Simulation summary

| Compound | Symmetry | Case | Method | Remark | Result |
|---|---|---|---|---|---|
| YAu6Al | C2/m | - | PET-OMAD-S (machine-learned potential) | without LO-TO splitting | highest zone-center phonon 236 cm-1 |
| orthorhombic ZrAuGa | Pnma, no. 62 | - | SOGGA | - | theoretical band gap 0.00 eV |
| Au2Cu2Sn3Bi | P3m1 | (11-20) surface, 6.4 Å film | r2SCAN | - | theoretical band gap 0.00 eV |
| tetragonal IrCo | I4_1/amd, no. 141 | (0 0 1) face, 5.6 Å thin film | HISS | - | density of states within about 0.2 eV of the Fermi level 0.370 states/eV per atom; spin polarisation near the Fermi level -53.71 %; largest spin moment on one atom 2.193 μB |
| W6Ni7 | R-3m | (10-11) surface, 8.0 Å film | SevenNet-0 (machine-learned potential) | - | surface energy 3.15 J/m2 |
| Hf5S6Se4 | C2/m | sheet, 1 layer | HSE06+D3(BJ) | doubtful | electron effective mass 0.61 m_e |
| α-Ti3C2Si | - | Pt substitutional on Ti (3-fold site), sublattice concentration 1/24 | r2SCAN | - | lattice constant a 3.064 Å; lattice constant c 17.68 Å; mean distance from the doped site to its 3 nearest neighbours 2.201 Å; change in volume per atom -0.191 % |
| tetragonal MgMo4Ir5 | P4/mmm, no. 123 | (1 1 0) face, 7.8 Å thin film | r2SCAN | - | work function 4.69 eV |
| orthorhombic Hf2TiMo9 | Immm, no. 71 | - | HSE06 | - | formation energy -0.04 eV/atom |
| ZrTi4Co | P4/mmm | - | MACE-MPA-0 (machine-learned potential) | - | volume 16.8 Å³/atom |
| tetragonal PtAu4 | I4/m, no. 87 | (1 0 1) face, 6.9 Å thin film | HSE06 | doubtful: it includes the strain energy of another functional's geometry | surface energy 1.19 J/m2 |
| MgNi5P2 | Immm | (010) surface, 9.6 Å film | SevenNet-0 (machine-learned potential) | - | surface energy 1.49 J/m2 |
| tetragonal CaRuAsF | P4/nmm, no. 129 | - | HSE06 | - | density of states within about 0.2 eV of the Fermi level 0.133 states/eV per atom |
| tetragonal Hf5MnFe4 | P4/mmm, no. 123 | (1 0 1) face, 12.2 Å thin film | PET-OMat-S (machine-learned potential) | - | surface energy 2.52 J/m2 |
| Ag2Ga2SSe3 | C2 | (100) surface, 10.9 Å film | HSE06 | - | mean distance to the nearest neighbour 2.373 Å; distance between the film's outermost nuclei 11.36 Å; shortest distance between two atoms 2.256 Å |
| orthorhombic Ag2SnS2Se | Cmc2_1, no. 36 | (1 0 0) face, 12.2 Å thin film | vdW-DF3-opt1 | - | theoretical smallest direct gap 0.838 eV |
| monoclinic hafnium germanate | C2/c, no. 15 | Rh substitutional on Ge, sublattice concentration 1/4 | PBEsol | - | net spin moment of the cell 1 μB; largest spin moment on one atom 0.591 μB |
| tetragonal ordered BeSn0.5Ge0.5P2 | I-4, no. 82 | - | r2SCAN | - | electron effective mass 0.35 m_e |
| orthorhombic Sc4In3N7 | Immm, no. 71 | neutral Sc vacancy (site 2 of 2), 28-atom supercell | HSE06 | - | theoretical widest gap near the Fermi level 1.525 eV; theoretical gap between filled and empty levels 0.000 eV; net spin moment of the cell 3 μB; largest spin moment on one atom 0.498 μB |
| Co2PtSi2 | - | thin film exposing the (100) face, roughly 13 angstroms thick, using the ordered phase's crystallographic axes, outermost cobalt atoms replaced by ruthenium | PBEsol | - | mean distance to the nearest neighbour 2.360 Å; height between the outermost atoms 11.90 Å; distance from a replaced site to the nearest atom of the rest of the film 2.353 Å |
| monoclinic ordered Mg0.25Zn0.75Se0.25Te0.75 | Cm, no. 8 | neutral Mg interstitial, 32-atom supercell, referenced to the pure elements | LDA | doubtful: it includes the strain energy of another functional's geometry | formation energy 0.31 eV |
| orthorhombic Ti3NbGe8 | C222, no. 21 | Hf substitutional on Nb, sublattice concentration 1/4 | BEEF-vdW | doubtful: it includes the strain energy of another functional's geometry | substitution energy -0.21 eV |
| YAgSe2 | P-421m | (100) surface, 9.9 Å film | PBEsol | - | theoretical band gap 1.17 eV |
| hexagonal BaPd2Ge | P6_3/mmc, no. 194 | neutral antisite Pd on the Ge sublattice, 32-atom supercell, referenced to the pure elements | PBEsol | - | formation energy 1.01 eV |